First-principles data

Q: What does HSE06 give for a randomly mixed alloy of Co0.25Mg0.75CrO4 [Cmcm, No. 63]?
A: The computed E_gap is 2.87 eV.